DFT results

crystal, symmetry, case, method, remark, specific surface energy [J m⁻²]
Ta3Mo, Pmma, "(100) surface, 11.5 Å film", EAM (force field), -, 2.1
V3Mo4, "I4/mmm, #139", "(100) face, thickness t = 6.1 Å", HSE06 hybrid DFT, doubtful: it includes the strain energy of another functional's geometry, 3.5
CuSiAsS, "R3m, #160", "(11-20) face, thickness t = 9.4 Å", DFT-LDA, doubtful: it includes the strain energy of another functional's geometry, 0.8
Sr2Ag2In, "C2/c, #15", "(010) face, thickness t = 6.1 Å", HSE12s, doubtful: it includes the strain energy of another functional's geometry, 0.6
Co3Ni, Pmmn, "(100) surface, 4.0 Å film", mBEEF, doubtful: it includes the strain energy of another functional's geometry, 2.1
CsRbTe3, "Cmc21, #36", "(110) face, thickness t = 13.7 Å", DFT-LDA, doubtful: it includes the strain energy of another functional's geometry, 0.2
half-Heusler ZrNiBi, -, "(110) face, thickness t = 11.0 Å", HSE06 hybrid DFT, doubtful: it includes the strain energy of another functional's geometry, 1.0
Sc2Zr2N3, C2/m, "(001) surface, 10.9 Å film", HISS+SOC, doubtful: it includes the strain energy of another functional's geometry, 2.1
L12 DyAl3, -, "(111) face, thickness t = 7.3 Å", DFT (PBEsol), -, 1.5
Nb8Ru, I4/mmm, "(101) surface, 6.1 Å film", r²SCAN+SOC, doubtful: it includes the strain energy of another functional's geometry, 2.7
Ti2TaMo3, P4mm, "(110) surface, 6.7 Å film", r2SCAN meta-GGA, -, 2.5
Ca2Sn2AsP, "P4mm, #99", "(110) face, thickness t = 5.9 Å", r2SCAN meta-GGA, -, 0.5